Simulation summary

Ta₃SbN₄O₄ (Cm) / r2SCAN meta-GGA / harmonic mean of the directional hole effective masses 1.298 m₀
GeSi₇ (P4̄m2), (001) in-plane biaxial strain of -2% / GGA-PBE / harmonic mean of the directional hole effective masses 0.199 m₀ / E_strain 8.809 meV atom⁻¹ / average in-plane stress (tensile positive) -3.451 GPa